{"formula": "orthorhombic ruthenium silicide RuSi2", "sg": "Cmce", "xc": "r²SCAN", "highest polar longitudinal frequency [cm-1]": 474}
{"formula": "tetragonal MoO5P", "sg": "P4/n", "xc": "r²SCAN+U+rVV10 and HSE06", "highest polar longitudinal frequency [cm-1]": 1212}
{"formula": "BSeF", "sg": "R3m", "xc": "r²SCAN and r²SCAN+rVV10", "highest polar longitudinal frequency [cm-1]": 1284}
{"formula": "Ga2(HPO3)3", "sg": "P63/m", "xc": "r²SCAN", "highest polar longitudinal frequency [cm-1]": 2537}
{"formula": "orthorhombic B3Ba3BrO9Pb2", "sg": "C2221", "xc": "r²SCAN", "highest polar longitudinal frequency [cm-1]": 1311}
{"formula": "monoclinic BCa2ClO3", "sg": "P21/c", "xc": "r²SCAN", "highest polar longitudinal frequency [cm-1]": 1353}
{"formula": "K2CuAs", "sg": "Cmcm", "xc": "r²SCAN and r²SCAN+rVV10", "highest polar longitudinal frequency [cm-1]": 292}
{"formula": "monoclinic BrPr3S8Si2", "sg": "C2/c", "xc": "r²SCAN", "highest polar longitudinal frequency [cm-1]": 577}
{"formula": "orthorhombic barium copper telluride BaCu2Te2", "sg": "Pnma", "xc": "r²SCAN and r²SCAN+rVV10", "highest polar longitudinal frequency [cm-1]": 173}
{"formula": "hexagonal F3RbZn", "xc": "r²SCAN", "highest polar longitudinal frequency [cm-1]": 478}
{"formula": "AgNiScF6", "sg": "P-31c", "xc": "r²SCAN+U and HSE06", "highest polar longitudinal frequency [cm-1]": 567}
{"formula": "monoclinic B11Li6O22Rb5", "sg": "C2", "xc": "r²SCAN", "highest polar longitudinal frequency [cm-1]": 1500}
{"formula": "tetragonal copper beryllium gallium sulfide CuBe2GaS4", "sg": "I-42m", "xc": "r²SCAN", "highest polar longitudinal frequency [cm-1]": 609}
{"formula": "orthorhombic rubidium iron sulfide RbFeS2", "sg": "Immm", "xc": "r²SCAN+rVV10 and HSE06", "remark": "has imaginary modes", "highest polar longitudinal frequency [cm-1]": 406}
{"formula": "trigonal copper scandium indium oxide Cu2ScInO4", "sg": "P-3m1", "xc": "r²SCAN", "highest polar longitudinal frequency [cm-1]": 734}
{"formula": "monoclinic C8H10Br2MnN4O2", "sg": "C2/c", "xc": "r²SCAN+rVV10 and HSE06", "highest polar longitudinal frequency [cm-1]": 3659}